Q: What does RPBE give for Si at the Σ13 (431)[-111] symmetric tilt grain boundary in bcc Mo (solute concentration at the boundary of 1 atom/1.01 nm²) (remark: the same calculation in r2SCAN missed its lab check)?
A: The solute segregation energy to the lowest-energy site from a substitutional site in bulk Mo (negative if bound) is -0.70 eV.